{"compound": "amorphous InGaZnO4 (cooled at 270 K/ps)", "system": "O atom (bonded to 3 In and 1 Ga at 1.90 to 2.46 Å), defect-free, quenched sample 6", "method": "HSE06 on r2SCAN geometries", "remark": "such values missed their lab check; a learned potential made the glass", "¹⁷O quadrupolar coupling constant C_Q [MHz]": 2.32}